DFT results

## ordered Hg0.6Zn0.4Se0.4Te0.6 (space group Cm, monoclinic), neutral zinc vacancy defect (next to 2 Se and 2 Te), 30-atom simulation cell
hybrid DFT (HSE06) results
calculated widest gap near the Fermi level: 0.700 eV
calculated gap between filled and empty levels: 0.000 eV

## Sc3Co2Si4 (space group C2/m, monoclinic)
MACE-MPA-0 (machine-learned potential) results
volume: 15.3 Å³ per atom

## SrMoF6 (space group P312, trigonal), neutral lithium interstitial, pure-element reservoirs, 24-atom supercell
DFT (r2SCAN) results
formation energy: -3.05 eV

## TiPt4S10 (space group P-3m1, trigonal), neutral platinum vacancy defect (site 2 of 2), 45-atom simulation cell
r2SCAN+D3(BJ) results
calculated gap between filled and empty levels: 0.000 eV

## YZnGa2 (space group P4/mmm, tetragonal), neutral zinc antisite on the yttrium site, 32-atom simulation cell
DFT (r2SCAN) results
density of states within about 0.4 eV of the Fermi level: 0.368 states/eV per atom

## CrCu8 (space group I4/mmm, tetragonal)
DFT (r2SCAN) results
formation energy: 0.07 eV per atom

## ScRhAs (space group P31m, trigonal), phosphorus atom occupying an arsenic lattice site (next to 6 Rh and 3 Sc), 1 in every 9 substituted
DFT (r2SCAN) results
substitution energy: -0.57 eV

## Ti3Pd3GeSi2 (space group Imm2, orthorhombic)
WC results
remark: doubtful: it includes the strain energy of another functional's geometry
formation energy: -0.69 eV per atom

## Ba2TiMnSe6, slab cut parallel to the (10-10) plane, ca. 12 Å thick, outermost selenium exchanged for sulfur
DFT-PBEsol results
net magnetic moment: 0.28 μB per atom

## Ca3YZr2N6 (space group C2/m, monoclinic)
DFT (LDA) results
density of states within about 0.4 eV of the Fermi level: 0.561 states/eV per atom

## VW8 (space group I4/mmm, tetragonal), (100) surface plane, 14.1 Å thick layer
HISS results
work function: 4.11 eV

## ordered BTe0.25Se0.75S (space group P1, triclinic)
r2SCAN+D3(BJ) results
formation energy: -0.25 eV per atom

## B20 PdAl, nickel atom occupying an aluminum lattice site, 1 in every 16 substituted
DFT (r2SCAN) results
substitution energy: 2.19 eV

## Ba2Au4AlGe3 (space group P-4m2, tetragonal), neutral aluminum antisite on the gold site (site 3 of 3), pure-element reservoirs, 30-atom supercell
PET-OMAD-S (machine-learned potential) results
formation energy: 0.71 eV

## Ti5RuFe4 (space group P4/mmm, tetragonal), (110) surface plane, 8.3 Å thick layer
MACE-MPA-0 (machine-learned potential) results
surface energy: 2.33 J/m²

## NbPd5Zn (space group P4/mmm, tetragonal), neutral palladium vacancy defect (11-fold site), pure-element reservoirs, 28-atom supercell
r2SCAN+rVV10 results
formation energy: 2.03 eV